compound; symmetry; system; theory; remark; result
gas-phase metathesis reaction Rh(C5HF6O2)(CO)2 + Al(CH3)2Cl ⟶ RhCl(CO)2 + Al(C5HF6O2)(CH3)2; -; hfac: hexafluoroacetylacetonate; PW6B95-D3(BJ)//ωB97X-D3(BJ); not checked against measurements; molar reaction enthalpy ΔrH at T = 298 K -4.9 kJ mol⁻¹
alpha-Al2O3; R-3c; S on O's site; DD-RSH-CAM; "an unsure finite-size correction; the carriers may be the host's own; a charge may not be stable; the host's gap may be too wide"; "E(+6/+5) - E_VBM 0.79 eV; E_CBM - E(+6/+5) 9.20 eV"
adsorbate-free Ag(111) surface; -; ordered monolayer of the phosphonic acid C11H23O3P (R-PO(OH)2 → RPO3H* + ½ H2, R = undec-10-enyl); rev-vdW-DF2; this kind of calculation missed its lab check; most stable coverage by energy per molecule (among 3.47, 3.97 and 4.63) 3.97 molecules/nm²
bare Cu2O(111); -; ordered monolayer of the carboxylic acid C8H8O2 (R-COOH → RCOO* + H*, R = benzyl, H* on a surface anion), 4.84 molecules per nm², 3 per cell; optB88-vdW on rev-vdW-DF2 geometries; "not checked against measurements; a non-stoichiometric surface may be more stable; not every molecule is bonded to the surface; protons moved, so the layer isn't quite the equation's product; includes a rearrangement of the surface"; grafting energy per molecule from the vapour onto the ungrafted surface (favourable when negative) -1.92 eV